Calculated properties

compound	space group	method	result
triclinic C6H18CoHgN4Sb2Se5	No. 2	r2SCAN+rVV10	energy above hull (E_hull) 71 meV/atom; atomization energy per atom 3.79 eV atom⁻¹; density 3.80 g/cm³; formation energy per atom including spin-orbit coupling -0.212 eV atom⁻¹
orthorhombic Y5SiBi2	No. 62	r2SCAN+rVV10	⟨q_Bader⟩(Y) 1.30 e; ⟨q_Bader⟩(Si) -2.56 e; ⟨q_Bader⟩(Bi) -1.97 e
trigonal calcium iron plutonium oxide CaFePuO6	No. 163	r2SCAN+U	oxygen electric field gradient (Vzz) 4.54 ×10²¹ V/m²; (Vxx − Vyy)/Vzz at the O site 0.90; O NQCC (absolute value) 2.81 MHz; position of the highest-frequency peak in the oxygen NQR spectrum 0.755 MHz
monoclinic iron titanium telluride FeTiTe3	No. 11	r2SCAN+rVV10	5p orbital population per Te atom (occupied states) 4.4; occupied Te 5p band centre relative to the VBM -2.88 eV